Calculated properties

Calculations on the elementary step WO(CH$_{3}$)F$_{3}$* + * → WOF$_{3}$* + CH$_{3}$* on W(110) with optB88-vdW//rev-vdW-DF2 (remark: this method puts whole depositions too far uphill) yield a reaction energy (each species adsorbed separately) of -1.02 eV.

Calculations on an Al-on-Ga substitution adjacent to a vacancy on the Ga sublattice in IGZO [P2/m] (Ga and Zn ordered in rows, charge -2, spin 1/2, about Cs symmetry, nucleus: Al with 5 O at 1.81 to 1.91 Å, part of the defect, 1.83 Å from the atom with the most spin) with hybrid DFT (HSE06) (remark: the sign means little, as η is near 1) yield a quadrupole coupling eQVzz/h of ²⁷Al of 6.48 MHz and a field-gradient asymmetry η of 0.94.

With transition-state theory on r2SCAN+rVV10, we obtain for the reaction MoOF4 → MoOF3* + F* at a full inhibitor layer of aniline (bound by aniline → C6H6N* + ½ H2; 2.6 per nm²), less one molecule per cell, on clean Mo(110) (surface cell area 1.54 nm², p = 10 Pa) (remark: not checked against measurements; from a constrained structure, not a true saddle; the product can fall back, so it assumes a further step that takes 1 s; with estimated vibrations) a log10 of the net rate per site in s⁻¹, ignoring competing reactions (250 °C) of 1.8, a log10 of the net rate per site in s⁻¹, ignoring competing reactions (400 °C) of 1.4 and a log10 of the net rate per site in s⁻¹, ignoring competing reactions (550 °C) of 1.1.

Calculations on gas-phase negative ion formation via e⁻ + HfHCl$_{3}$ → HfHCl$_{2}$ + Cl⁻ with ωB97M-V//ωB97X-D3(BJ) (remark: not checked against measurements) yield a thermochemical threshold energy at 0 K of 1.82 eV.